Calculated properties

compound  case  theory  remark  Ir 4f7/2 core-level binding energy relative to E_F (calibrated against one experimental peak) [eV]  XPS chemical shift of Ir 4f7/2 from the substrate component [eV]  Ir 4f7/2 XPS shift due to initial-state effects, measured from the substrate's own peak [eV]  Ir 4f7/2 XPS shift due to final-state effects, measured from the substrate's own peak [eV]
Ir(111) surface with a 1/4 ML (2×2) oxygen overlayer in fcc hollow sites  surface Ir atom (bonded to 9 Ir, and to Ga of the adsorbate; 1.2 Å below the adsorbate-free surface's top heavy atom; one of 2 alike) beside reacted GaEt3 (split into C2H5Ga (on Ir and O), C2H5 (on O) and C2H5 (on Ir)), adsorbed at an areal density of 0.98/nm²  r2SCAN ΔSCF on r2SCAN+rVV10 geometries  its lab check passed, but had no case like this; other products may be lower  60.44  -0.37  -0.46  0.09